Simulation summary

| crystal | symmetry | functional | result |
|---|---|---|---|
| Sc-V-Pt-Cu compound Sc2V2PtCu | P4/mmm | PET-OMat-S (machine-learned potential) | elastic stiffness constant C44 62.09 GPa; VRH Poisson's ratio 0.347; longitudinal wave speed c_L in a polycrystal 4.334 km/s; aggregate shear-wave velocity V_S 2.098 km/s; Debye temperature from elastic wave velocities 274.5 K |
| Ge3C | P-4m2 | PET-MAD-S 1.6 (machine-learned potential) | elastic stiffness constant C44 78.00 GPa; VRH Poisson's ratio 0.253; empirically estimated Vickers hardness 9.217 GPa; longitudinal wave speed c_L in a polycrystal 5.715 km/s; aggregate shear-wave velocity V_S 3.286 km/s; Debye temperature from elastic wave velocities 423.5 K |
| magnesium zinc sulfide MgZn3S4 | P3m1 | PET-MAD-S 1.6+D3(BJ) (machine-learned potential) | elastic stiffness constant C44 23.07 GPa |
| manganese nickel titanium oxide MnNi2TiO6 | R3 | PET-OMat-S (machine-learned potential) | elastic stiffness constant C44 82.02 GPa; VRH Poisson's ratio 0.290; longitudinal wave speed c_L in a polycrystal 7.440 km/s; aggregate shear-wave velocity V_S 4.044 km/s; Debye temperature from elastic wave velocities 621.0 K |